First-principles data

We ran PET-OMat-S (machine-learned potential) on CdSc4C2S [P-6m2] and found that its formation energy is -0.91 eV per atom. We ran r²SCAN on cubic double perovskite Sr2IrNiO6 and found that its formation energy is -1.93 eV per atom. We ran PET-MAD-S 1.6 (machine-learned potential) on AlB4N5 [I-4] and found that its formation energy is -1.24 eV per atom. When CaLuSe2 [R-3m] is calculated with rVV10, the formation energy is -1.77 eV per atom. When YSbO4 [Cmmm] is calculated with LDA, the formation energy is -2.69 eV per atom. When Mg2ZnCd3Se3Te3 [Cm] is calculated with LDA (remark: doubtful: it includes the strain energy of another functional's geometry), the formation energy is -0.62 eV per atom. We ran HSE06 on ordered CoNiAs0.75P0.25 [I4mm] and found that its formation energy is -0.16 eV per atom. When La2InGe [Amm2] is calculated with PBEsol, the formation energy is -0.67 eV per atom. We ran LAK on Ti2TaPd [P4/mmm] and found that its formation energy is -0.26 eV per atom. We ran PET-OMat-S (machine-learned potential) on magnesium germanium nitride (MgGeN2) [P6_3/mmc] and found that its formation energy is 0.05 eV per atom. We ran r²SCAN on Li4HgN2 [R-3m] and found that its formation energy is -0.38 eV per atom. When K2TlCl3 [Immm] is calculated with SevenNet-0 (machine-learned potential), the formation energy is -1.73 eV per atom.